formula	symmetry	system	method	remark	formation energy [eV/atom]
Tm2Co2Sn	Pbam	-	PBE	-	-0.39
tetragonal TiCrRu₂N₂	#99	-	LDA	-	-0.06
CdSnCuO3	Pmm2	-	MACE-MPA-0 (machine-learned potential)	-	-0.97
hexagonal Li₄C₂N₃F₃	#189	-	r2SCAN+D4	doubtful: it includes the strain energy of another functional's geometry	-0.47
trigonal WReS₃Te	#156	-	PET-OMat-S (machine-learned potential)	doubtful: it includes the strain energy of another functional's geometry	-0.30
tetragonal Sb₂POF	#129	-	SevenNet-0 (machine-learned potential)	-	-0.94
hexagonal TiSi₃O₈	#187	P-6m2 order with 50% unlike pairs	PBEsol	-	-2.86
Al8Te3Se3S2	Pm	-	rSCAN	doubtful: it includes the strain energy of another functional's geometry	-0.72
trigonal In₃As₂Sb	#156	-	MACE-MPA-0 (machine-learned potential)	-	-0.18
CoPdNi2Ge4	Pm	-	PBE	doubtful: it includes the strain energy of another functional's geometry	-0.23
MgGeCS	Pmm2	-	PBEsol	-	-0.05
trigonal ordered Hg₀.₅Zn₀.₅Te	#156	-	PBE+D3	doubtful: it includes the strain energy of another functional's geometry	-0.22